1. Bi2Cs4Mg in Pbca: r2SCAN modulus of elasticity in shear 4 GPa, Young's modulus E 10 GPa
2. AlNaS3Zn in Cc: r2SCAN modulus of elasticity in shear 21 GPa, Young's modulus E 57 GPa